* CdCu₂HgMg₄Se₈ [Pm]: PET-MAD-S 1.6 (machine-learned potential) B0 50 GPa
* Mo2TiN [P63/mmc]: SevenNet-0 (machine-learned potential) B0 240 GPa
* O₃SbSr [C2/m]: SevenNet-l3i5 (machine-learned potential) B0 121 GPa
* Bi₂SbTi [Cmc2₁]: r2SCAN B0 66 GPa